Computed values

Cl$_{2}$Hg$_{3}$Po$_{2}$ [No. 199]
functional: DFT (r2SCAN)
r2SCAN high-frequency relative permittivity: 8.44

RuZn$_{3}$ [No. 194]
functional: linear response in r2SCAN
EPC constant λ calculated with r2SCAN: 0.46